r²SCAN predicts that Al-site Ru at the commensurate RuAl(110)/3C-SiC(111) heterointerface, Si-terminated on the SiC side (substituting for Al 1.2 Å from the interface plane, one antisite atom per 1.64 nm², matched at 13:20 surface cells, rotated by 16.1°, SiC strained by 0.8% and -1.3%) (remark: not checked against measurements; an idealized interface, with no sites tried inside the SiC; the host has moments that may be an artifact) has a segregation energy from a substitutional site in bulk RuAl (negative if bound) of 0.03 eV.
HSE06 gives Mg at an interstitial site in rhombohedral germanium(II) telluride a distance from the Mg atom to its nearest neighbour, Te (charge +2) of 2.76 Å and a distance from the Mg atom to its nearest neighbour, Te (charge 0) of 2.73 Å.